First-principles data

[OFR2] CoGe₂ (Cmce), -1.5% biaxial strain in the (001) plane: density of electronic states g(E) within roughly 0.4 eV on either side of the Fermi level = 0.414 states/eV per atom
[r2SCAN] Ag₂PbSnS₂Se₂ (C2): reciprocal of the direction-averaged inverse hole effective mass = 0.593 m_0, highest Γ-point phonon frequency of the simulation cell = 333.2 cm-1
[TPSS] CaZrTeO₆ (P312): computed band gap Eg = 2.9 eV
[optB88-vdW] Ge2Te2SSe (Cm) (remark: doubtful: it includes the strain energy of another functional's geometry): heat of formation = -0.1 eV atom⁻¹